Computed values

Compound & Symmetry & System & measured & Method & Result \\
\hline
CN3Zr4 & R-3m & +3% [0001]/[1-100] shear strain & - & PBEsol & lowest optical phonon at the zone centre (negative if imaginary) 120.2 cm⁻¹ \\
CrIr6Mo2Zn3 & Cmmm & - & - & r2SCAN & lowest optical phonon at the zone centre (negative if imaginary) 99.31 cm⁻¹ \\
BaCd2O5Sr2 & C2/m & - & - & HISS+SOC & lowest optical phonon at the zone centre (negative if imaginary) -74.63 cm⁻¹ \\
ZrSnPtS6 & P3m1 & +2.25% shear strain between [1-100] and [0001] & - & rVV10 & lowest optical phonon at the zone centre (negative if imaginary) 22.57 cm⁻¹ \\
r-boron nitride & - & +2% [11-20] uniaxial strain & unstrained BN (cubic, F-43m): thermal conductivity = 6 W/(cm K) (polycrystal); unstrained BN (hexagonal, P63/mmc): thermal conductivity = 400 W/(m K) (in the basal plane, 298 K, bulk, approximate) & rev-vdW-DF2 & lowest optical phonon at the zone centre (negative if imaginary) 742.8 cm⁻¹; mean lattice thermal conductivity at 300 K 328.4 W/(m K); lattice thermal conductivity across the c axis at 300 K 487.5 W/(m K); mean lattice thermal conductivity at 300 K with a single isotope of each element 380.4 W/(m K) \\
Ag5Sr & P6/mmm & ε_biax = -1.5% in the (11-20) plane & - & CHGNet 0.3.0 (machine-learned potential) & lowest optical phonon at the zone centre (negative if imaginary) 13.96 cm⁻¹ \\
MgPt6Zn & Fm-3m & - & - & SG4 & lowest optical phonon at the zone centre (negative if imaginary) 73.83 cm⁻¹ \\
barium stannate (BaSnO3) & Cmcm & - & BaSnO3 (Pm-3m): refractive index = 2.07 (single crystal, at 800 nm, melt-grown, ellipsometry); BaSnO3 (cubic perovskite, Pm-3m): electronic permittivity = 3.3 (single crystal) & r2SCAN & lowest optical phonon at the zone centre (negative if imaginary) -41.11 cm⁻¹; mean electronic relative permittivity 4.061; long-wavelength refractive index (mean over directions) 2.015 \\